First-principles data

## Ca5Mg6 (C2/m, no. 12)
DFT-r2SCAN results
average Bader volume of Ca: 19.0 Å3
average Bader volume of Mg: 40.3 Å3

## NaMg3(CO3)4 (R32, no. 155)
DFT-r2SCAN results
volume magnetization μ_0M: 0.057 T
spin polarization of the density of states at the Fermi level: -100 %

## Ca3Au8Al3 (C2/m)
DFT-r2SCAN results
real part of the dielectric constant at a wavelength of 633 nm: -13
imaginary part of the relative permittivity at 633 nm: 15

## C18H18O6Zn (C2, no. 5)
r²SCAN+rVV10 results
m*_DOS (electrons): 7.1 mₑ
N_c at 300 K: 4.7e+20 cm^-3
ΔE to next CB: 0.06 eV
hole effective mass: 3.5 mₑ
density of states effective mass of holes: 6.7 mₑ
effective density of states in the valence band at 300 K: 4.3e+20 cm^-3

## BaLaAuSe3 (Cmcm, no. 63)
r²SCAN+rVV10 results
elastic constant C11: 99.5 GPa
elastic constant C12: 37.8 GPa
elastic constant C13: 22.0 GPa
elastic constant C22: 66.4 GPa
elastic constant C23: 32.0 GPa
elastic constant C33: 89.2 GPa

## HfGeSe4 (Cmc21, no. 36)
r²SCAN+rVV10 results
hole mass parallel to the c-axis: 0.28 mₑ
b-axis hole mass m_h,b: 0.64 mₑ
hole effective mass along the a axis: 1.1 mₑ

## LaCoIn5 (P4/mmm, no. 123)
DFT-r2SCAN results
g(E_F): 0.44 per eV per atom

## C8H10CuNS (R3, no. 146)
DFT-HSE06 results
computed E_gap: 3.5 eV